LAK on r2SCAN geometries run on low-density amorphous InGaZnO₄ (5.53 g/cm³), O atom (bonded to 1 In, 1 Ga and 2 Zn; 3.87 Å from the defect) at interstitial H (charge -1; as H on metal; nearest metals Ga at 1.7 Å, Ga at 2.0 Å, Zn at 2.9 Å, Ga at 2.9 Å and Ga at 3.4 Å) (remark: such values missed their lab check; a learned potential made the glass; usually not the lowest form at this charge; includes a lasting rearrangement of the glass) finished: ¹⁷O quadrupolar coupling constant C_Q = -1.48 MHz